Computed values

Formula; Space group; Case; Theory; Density of states N(E) averaged over approximately E_F ± 0.2 eV [states/eV per atom]
Ti6Ta2Mo; P-3; (11-20) surface, 7.8 Å film; HSE06; 0.837
Ti3ZnAl(0 1 0) slab; Cmcm; 10.3 Å thick film; r²SCAN; 1.516
TaTi2SiC4(11-20) slab; P3m1; 4.9 Å thick film; r²SCAN; 0.173
Sc3Ta2NbC6; C2/m; (010) surface, 14.3 Å film; HSEsol+SOC; 0.169
ScPd5Ag2; -; (100)-cut slab, ~8 Å slab cut parallel to {110} of the tetragonal parent structure, with Zn occupying the outermost Ag sites; PBEsol; 0.360
ScHf2Si2(1 0 0) slab; P4/mbm; 14.0 Å thick film; PBEsol; 1.063
WCo2Ni; I4/mmm; (100) surface, 3.6 Å film; PBEsol; 1.799
BaRuRhP2; I-4m2; -; HSE06; 0.273